Calculated properties

According to r2SCAN+D3(BJ), ZrCl4 in P2/c, #13 has a calculated smallest direct gap of 3.995 eV.
At the HSE06@PBE level, AlInO3 in R3c, #161 (at 5 GPa) shows a calculated smallest direct gap of 3.928 eV.